Simulation summary

With MACE-MPA-0 (machine-learned potential), we obtain for a freestanding sheet of MoSeTe (biaxially strained in plane by +2.4%) (remark: without LO-TO splitting) a highest zone-center phonon of 292 cm⁻¹.
Calculations on gallium aluminum selenide (GaAlSe₃) in No. 148 with DFT-LDA yield a volume of 20.6 Å³ per atom.
With PBE+D3(BJ), we obtain for PTaC₂ in No. 160 a theoretical band gap of 0.00 eV.
Calculations on tantalum iron sulfide (Ta₄FeS₈) in No. 216 with HSE yield a largest spin moment on one atom of 3.450 μB.
With GGA-PBE, we obtain for B20 CoGe in P213 (at 15 GPa) a volume of 11.5 Å³ per atom.
With GGA-PBE, we obtain for magnesium copper oxide (MgCuO₂) in No. 38 a density of states within about 0.4 eV of the Fermi level of 0.420 states/eV per atom, a spin polarisation near the Fermi level of -10.74 % and a largest spin moment on one atom of 0.409 μB.
Calculations on xenotime YPO4 in I41/amd with SevenNet-l3i5 (machine-learned potential) yield a formation energy of -3.03 eV per atom.
Experiment gives TiO2 (rutile, P42/mnm) a density of 4.25 g/cm³ (from X-ray cell). With GGA-PBEsol, we obtain for TiO2 in P42/nmc a density of 4.574 g/cm³, a mean distance to the nearest neighbour of 1.886 Å, a lattice constant a of 3.361 Å, a lattice constant c of 5.132 Å and a mean distance from the Ti site to its 4 nearest neighbours of 1.886 Å.
Calculations on Zn3ScGaO6 in R3m with GGA-PBE yield a hole mass (harmonic mean over directions) of 0.903 m_e.
Calculations on NiHfGeSi in No. 6 (biaxially strained by +2.4% in the (001) plane, cell otherwise fixed) with PET-OMat-S (machine-learned potential) yield an energy relative to the unstrained cell of 13.69 meV/atom and a mean in-plane stress, positive in tension of 5.444 GPa.
Measurements on Sn (I41/amd) find a shear modulus of 18 GPa (cast) and a Young's modulus of 55 GPa (polycrystal, rolled). Measurements on Sn (tetragonal, I41/amd) find a Poisson's ratio of 0.33 (298 K). Calculations on Sn in Pm-3m with MACE-MPA-0 (machine-learned potential) yield a shear modulus (Hill average) of 16.17 GPa, a Young's modulus (Hill average) of 43.36 GPa, an elastic constant C11 of 110.2 GPa, an elastic constant C12 of 12.88 GPa, an elastic constant C44 of 6.02 GPa and a Poisson's ratio (Hill average) of 0.341.
With rev-vdW-DF2, we obtain for H₁₂CuPbN₂O₆ in No. 2 a formation energy of -0.76 eV per atom.
Calculations on a freestanding sheet of molybdenum trioxide (εyy = +1%, other strain components zero, y in-plane and ⊥ shortest lattice vector) with HSE03 yield a theoretical band gap of 3.09 eV.
Calculations on Ni2GaSb in Pmn21 with TPSS (remark: doubtful: it includes the strain energy of another functional's geometry) yield a formation energy of -0.26 eV per atom.
Calculations on MgSnN2 in R3m (at 7.5 GPa) with GGA-PBE yield a volume of 13.7 Å³ per atom.
With GGA-PBEsol, we obtain for magnesium lanthanum indium oxide (MgLaInO₄) in No. 107 (cell parameters taken from MgLaYO₄) an electron effective mass of 0.26 electron masses.
When NiSi2 (Fm-3m) is measured, the density is 4.83 g/cm³ (cubic, 298 K) and a = 5.41 Å (C1 (CaF2 type)). With GGA-PBEsol, we obtain for fluorite-type nickel disilicide a density of 4.875 g/cm³, a mean distance to the nearest neighbour of 2.334 Å, a lattice constant a of 5.389 Å and a mean distance from the Ni site to its 8 nearest neighbours of 2.334 Å.
With GGA-PBEsol, we obtain for the Ni-Cu-Sn compound Ni₄Cu₅Sn₃ in No. 156 a lattice constant a of 4.206 Å, a lattice constant c of 10.29 Å, a density of 9.573 g/cm³ and a mean distance to the nearest neighbour of 2.552 Å.
With MACE-MPA-0 (machine-learned potential), we obtain for lead tin titanium oxide (Pb₂SnTiO₆) in No. 123 (remark: without LO-TO splitting) a highest zone-center phonon of 704 cm⁻¹.
Calculations on sodium lutetium titanium oxide (NaLuTi₂O₆) in No. 38 (at p = 5 GPa) with r2SCAN+rVV10 yield a hole mass (harmonic mean over directions) of 1.415 m_e.
Calculations on Pt2Mo-type Ni₂V (biaxially strained by -1.5% in the (100) plane, cell otherwise fixed) with r²SCAN yield a theoretical band gap of 0.00 eV.
With PBE+rVV10L, we obtain for lithium manganese cobalt phosphide (Li₂MnCoP₂) in No. 115 a formation energy of -0.67 eV per atom.
Calculations on Pb2HgSn2Te5 in P4mm (at 4 GPa) with DFT-LDA yield a volume of 27.9 Å³ per atom.
With PET-OMat-S (machine-learned potential), we obtain for Pd₃Mn₃AsP₂ in No. 174 a bulk modulus of 95 GPa.